Calculated properties

crystal, symmetry, system, functional, remark, result
GaF₃(011̄2) surface at its five-coordinated site, -, "reaction Ga* + 3 F* + PEt3(g) → Ga vacancy + GaF3(PEt3)(g) at a top Ga atom (originally bonded to 5 F), 2.01 nm² cell", HSE06-D3(BJ)//r2SCAN+rVV10, not checked against measurements, net reaction energy per atom removed 2.30 eV
Ga-Zn-O in the amorphous phase (Ga:Zn at. ratio 5:1), -, "O atom (bonded to 2 Ga and 1 Zn at 1.84 to 1.99 Å), defect-free, quenched sample 7", r2SCAN with semicore states, such values missed their lab check; a learned potential made the glass, C_Q(¹⁷O) 5.01 MHz
amorphous Ga-Zn oxide (Ga:Zn = 1:2), -, "Ga atom (bonded to 4 O at 1.81 to 1.87 Å) (the higher in coupling of 2 such), defect-free, quenched sample 5", r2SCAN with semicore states, such values missed their lab check; a learned potential made the glass, NQCC C_Q for Ga-71 14.7 MHz
MoS₂ monolayer with 2.9 added F atoms/nm², -, "recoil ejection of S2MoF3 from the surface, kick along the outward normal to the group S2MoF3 as a whole, which has 2 S-Mo bonds to the surface and whose S lies 3.93 Å below the highest atom, 1.40 nm² cell at 0 K", DFT-r2SCAN, -, mean d_S-Mo to the surface prior to the kick 2.45 Å; average length of the S-Mo bonds within the group before the kick 2.23 Å; average length of the F-Mo bonds within the group before the kick 1.88 Å; pre-recoil total Bader charge of the fragment -0.44 e; Bader partial charge on the recoil sulfur atom before it is kicked -0.61 e; average QTAIM charge of the Mo atoms directly bonded to it before the impulse 1.15 e
"In-Ga-Zn oxide (amorphous, 3:1:1 metal atomic ratio)", -, "O atom (bonded to 1 In, 1 Ga and 2 Zn; 3.42 Å from the defect) at an O vacancy (charge 0; the missing O was bonded to 2 In and 2 Zn; nearest metals In at 1.6 Å, In at 1.8 Å, Zn at 2.3 Å, Zn at 2.5 Å and Zn at 3.2 Å)", LAK on r2SCAN geometries, such values missed their lab check; a learned potential made the glass; includes a lasting rearrangement of the glass, C_Q(¹⁷O) -2.52 MHz
In-Ga-O in the amorphous phase (In:Ga at. ratio 3:1), -, "O atom (bonded to 3 In and 1 Ga; 3.93 Å from the defect) at interstitial H (charge +1; as a hydroxyl; nearest metals In at 2.4 Å, In at 2.6 Å, Ga at 2.8 Å, In at 2.8 Å and In at 3.0 Å)", DFT-r2SCAN, such values missed their lab check; a learned potential made the glass; includes a lasting rearrangement of the glass, C_Q(¹⁷O) 1.85 MHz; asymmetry parameter of the nuclear quadrupole interaction 0.05
Mo₃Si, "Pm3̄n, no. 223", "N bound to the Si vacancy, N next to 4 Mo, one Mo atom moved from its own site to a site of Si", PBEsol on rescaled r2SCAN geometries, not checked against measurements, "Eb of interstitial N to the vacancy (no ZPE, Eb > 0 for attraction) 2.18 eV; vacancy trap binding energy for the nitrogen interstitial (attraction positive, r2SCAN ZPVE included) 2.20 eV"
α-cristobalite SiO₂ cut along the (101) plane and hydroxylated to 4.9 Q³ Si–OH groups per nm², -, "etch step (*O)3Si(CH3) + HF(g) + H2O(g) → (*O)3SiF + CH4(g) + H2O(g) (HF replacing CH3, with H2O as the proton's relay), 1.63 nm² cell", r2SCAN+rVV10, other bonds change too, d(Si–F) of the new bond in the product 1.57 Å
O vacancy in amorphous In–Y–O with a cation ratio In:Y of 5:1, -, "11 sampled sites that can trap electrons, Fermi level at the conduction band minimum", DD-PBE0, a learned potential made the glass; not checked against measurements, fraction of sites for which q = +2 is the stable charge state 55 %; fraction of sites for which q = 0 is the stable charge state 45 %
2H-WS₂, "P6₃/mmc, no. 194", "nitrogen on the sulfur site (N_{S}), 2H polytype, at the measured lattice, charge 0, C3v symmetry, local vibrational mode: the 3rd highest of 3, mostly of atoms other than the defect's N, in a phonon gap", DFT-HSE06, "its lab check passed, but had no case like this", harmonic wavenumber ν̃ 200 cm-1
F-43m GaP host with tellurium incorporated at 1.56% of the phosphorus lattice positions (3.9×10²⁰ cm⁻³), -, "periodic array of neutral dopants, at the undoped r2SCAN lattice, no spin-orbit coupling", TASK on r2SCAN geometries, the same calculation in HSE06 missed its lab check; the sampled k-points may miss some valleys, Fermi level relative to the valence band maximum 2.479 eV; electron conductivity effective mass 0.358 m₀; unscreened plasma frequency 1.22 eV
gaseous Cr(C6H6), -, name: (benzene)chromium, G0W0@ωB97X-D3(BJ)//ωB97X-D3(BJ), not checked against measurements, "EB of occupied level 7 (numbered from the HOMO, degenerate levels grouped) 13.6 eV; EB of occupied level 8 (numbered from the HOMO, degenerate levels grouped) 15.3 eV; EB of occupied level 9 (numbered from the HOMO, degenerate levels grouped) 15.7 eV; EB of occupied level 10 (numbered from the HOMO, degenerate levels grouped) 16.5 eV; EB of occupied level 11 (numbered from the HOMO, degenerate levels grouped) 18.2 eV; EB of occupied level 12 (numbered from the HOMO, degenerate levels grouped) 20.4 eV"
sphalerite-type CdTe, -, nitrogen on the tellurium site (N_{Te}), DD-RSH-CAM, this method missed its lab check, highest stable defect charge state 0.00 e; minimum stable charge state -1 e
monoclinic ZrO2, P21/c, "Cl on O's site next to La on Zr's site, in its lowest form at each charge", DD-r2SCAN, not checked against measurements, "relaxation volume (charge state +2, electron reservoir at the VBM) 19.4 Å^3; V_rel (q = +2, EF = CBM) 20.0 Å^3; dE_f/dε_∥ ((001) biaxial strain, tension positive, charge state +2, EF = E_VBM) -303 meV/%; linear coefficient of E_f(ε) for uniaxial stress in the [100] direction, ε > 0 in tension, charge state +2, εF at the VBM -98 meV/%"
diamond-cubic Ge, "Fd3̄m, no. 227", "aluminum-indium pair (Al_{Ge}–In_{Ge}), net spin 1 μB at charge -1 and 0 μB at charge -2", DD-r2SCAN + one-dimensional multiphonon theory with HSE06 coupling, "the pair isn't bound at some charges; the carrier changes its orbital on the way; such values missed their lab check badly, and real capture can be far faster", "direct multiphonon electron capture cross-section at 300 K, charge state -1 3.1e-17 cm²"
the first intermediate in the aqueous cleavage of the Si-O bond of Si(OH)3-OGe(OH)3 (a cluster model of SiGe's oxide) by HF with HCl, -, "3 further explicit waters, etchant at 1 mol/L, its parts already together, associative path; at this point: adduct", ωB97M-V/SMD//B3LYP-D4, -, Si-O Wiberg bond order (bond to the leaving group) 0.56; IAO partial charge of the central Si 1.92 e; intrinsic atomic orbital (IAO) charge of the departing oxygen -0.99 e; bond order (Wiberg) of the new Si–F linkage 0.49
melt-quenched amorphous InGaZnO₄ (quench rate 3 K/ps), -, "Ga atom (bonded to 4 O; 3.31 Å from the defect) at an O vacancy (charge +2; the missing O was bonded to 2 In and 1 Ga; nearest metals In at 2.0 Å, Ga at 2.1 Å, Ga at 2.5 Å, In at 2.7 Å and Ga at 3.3 Å)", DFT-r2SCAN, such values missed their lab check; a learned potential made the glass, NQCC C_Q for Ga-71 12.0 MHz; asymmetry parameter of the nuclear quadrupole interaction 0.77
α-Al₂O₃, "R3̄c, no. 167", "manganese on the aluminum site (Mn_{Al}), net spin 4 μB at charge 0 and 5 μB at charge -1", DFT-HSE06, such values missed their lab check, "structural relaxation energy of the q = 0 state from the atomic positions of the q = -1 state 1.60 eV; Huang-Rhys parameter for charge state 0, from the relaxed geometry of charge state -1 26; effective vibrational energy ħΩ of the charge 0 state along the 0/-1 configuration coordinate 54 meV; structural relaxation energy of the q = -1 state from the atomic positions of the q = 0 state 1.71 eV; Huang-Rhys parameter for charge state -1, from the relaxed geometry of charge state 0 30; effective vibrational energy ħΩ of the charge -1 state along the 0/-1 configuration coordinate 50 meV"
Hf(0001) slab, "P6₃/mmc, no. 194", "20.1 Å slab, relaxed in the 1×1 cell, cut between atomic planes 2.52 Å apart, for the outermost Hf atom", DFT-r2SCAN, r2SCAN probably overstates the clean faces' magnetism, outward displacement from the ideal bulk position -0.08 Å; in-plane displacement from the bulk position 0.00 Å; q_Bader -0.15 e; nearest-neighbor Hf-Hf distance 3.009 Å; site-resolved magnetic moment 0.43 Bohr magnetons
bare bixbyite Y2O3(111), -, "recoil ejection of O from the surface, kick along the outward normal to the O atom, which has 4 O-Y bonds to the surface and lies 1.36 Å below the highest atom, 1.94 nm² cell at 0 K, one trajectory after a recoil of 11.09 eV", r2SCAN molecular dynamics, -, maximum restoring force on the O atom 4.18 eV/Å; height of the O atom above its initial position when the force peaks 1.88 Å; angle between the flight direction and the surface normal as the O comes clear 17 °; E∥ of O as it clears the surface 0.12 eV; Ek(slab) when the O gets clear of the surface 0.64 eV; largest displacement of any substrate atom when the oxygen atom breaks free of the surface 0.32 Å
the reaction N2O* → NO* + N* on Ir(111) precovered with 9.7 O per nm², -, 1.03 nm² cell, RPBE//rev-vdW-DF2, "the layer rearranges into a higher form than its reference, and a lower one may exist; the search may have missed a lower arrangement of the layer; the reactant is unbound in this method, so this means little", Ea from the adsorbed reactant 1.83 eV
pristine wurtzite ZnO(101̄0), -, "W atom (in F5W; bonded to 5 F, and to O of the surface) of the adsorbed product of the step WF6 → WF5* + F*, coverage 0.75 per nm²", r2SCAN ΔSCF on r2SCAN+rVV10 geometries, "its lab check passed, but had no case like this; its calibration, in a metal, may not carry over; the product may have lower forms; less sure, as electrons probably drifted into a level that the hole pulls down; functionals disagree widely; less sure for a transition metal in a compound", BE(W 4f7/2) relative to E_vac of the surface prior to adsorption (single-line experimental calibration) 41.82 eV
P at the Σ3 (112)[11̄0] coherent twin boundary in bcc W, -, "substituting for W, 1.36 solute atoms per nm²", PBEsol + Landauer transport, the same calculation in r2SCAN missed its lab check on pure metals' clean boundaries; the functionals differ widely on the added resistance; may not be converged, solute-induced increase in specific grain boundary resistance 0.167 fΩ m²; AR 1.13 fΩ m²; electron reflection coefficient R (mean) 51.0 %; Landauer conductance per unit area 0.4514 ×10¹⁵ S/m²
polar orthorhombic (Pca21) HfO₂ with La on 12.5% of the cation sites and Mo on 6.25% of the cation sites, -, "stress-free, one quasi-random Hf26La4Mo2O64 cell, single domain, axis 1 the long one and 3 along the polarization as counted from fluorite", DFT-PBEsol, not checked against measurements, piezoelectric modulus e33 -1.63 C/m²; piezoelectric modulus e31 -2.14 C/m²; piezoelectric modulus e32 -1.30 C/m²; piezoelectric modulus e15 -0.23 C/m²; piezoelectric modulus e24 0.64 C/m²